Calculated properties

DFT-r2SCAN predicts that P substituting for Al at the coincidence interface of Al3Sc(111) with N-terminated wurtzite AlN(000-1) (one solute atom per 1.16 nm², matched at 4:13 surface cells, rotated by 13.9°, AlN strained by 3.2% and 3.2%) (remark: not checked against measurements; an idealized interface, with no sites tried inside the AlN) has a min E_seg vs. substitutional solute in bulk Al3Sc (E_seg < 0: segregation favored) of -1.01 eV.

DFT-r2SCAN predicts that Ni on the Al sublattice at the Σ5 (310)[001] symmetric tilt GB of Cu3Au-type Al3Sc (Al substitutional site, 1.9 Å off the boundary plane, 1 solute/1.06 nm²) (remark: not checked against measurements) has a segregation energy E_seg (zero: solute substituting in bulk Al3Sc, negative: bound) of -0.34 eV.

DFT-PBEsol gives manganese substituting for scandium at the coincidence interface of Al3Sc(111) with Si-terminated zinc-blende (3C) SiC(111) (solute coverage 1 atom per 1.16 nm², 4:13 coincidence cell, 13.9° rotation, SiC strained 4.1% and 4.1%) (remark: not checked against measurements; an idealized interface, with no sites tried inside the SiC) a min E_seg vs. substitutional solute in bulk Al3Sc (E_seg < 0: segregation favored) of -1.69 eV.

r2SCAN+rVV10 predicts that Ru substituting for Al at the coincidence interface of Al3Sc(111) with two sheets of graphene (substituting on the most compressed Al site, one solute atom per 0.87 nm², matched at 3:16 surface cells, rotated by 30°, graphene strained by 1.8% and 1.8%) (remark: not checked against measurements; an idealized interface, with no sites tried inside the graphene; a lower, rearranged form isn't counted) has a segregation energy E_seg (zero: solute substituting in bulk Al3Sc, negative: bound) of 0.41 eV.